Computed values

[r2SCAN+rVV10] 180° ferroelectric domain wall parallel to (010) in the polar orthorhombic (Pca2_1) phase of Hf0.5Zr0.5O2, with the tetragonal pattern reversed and the polar layers shifted by half a cell, cations ordered in planes that alternate along c, at +1% biaxial strain across the polar axis: mean Hf bond length in the bulk-like region of a domain = 2.154 Å, mean Zr bond length in the bulk-like region of a domain = 2.169 Å, ⟨d(Hf)⟩ at the DW = 2.153 Å, ⟨d(Zr)⟩ at the DW = 2.170 Å, average Hf bond length at the saddle point of domain-wall motion = 2.139 Å, average Zr bond length at the saddle point of domain-wall motion = 2.188 Å
[r2SCAN+rVV10] the 180° domain wall on (010) in polar orthorhombic (Pca21) HfO2, with the tetragonal pattern reversed and the polar layers shifted by half a cell, at -3% biaxial strain across the polar axis: mean Hf bond length in the bulk-like region of a domain = 2.117 Å, ⟨d(Hf)⟩ at the DW = 2.120 Å, average Hf bond length at the saddle point of domain-wall motion = 2.149 Å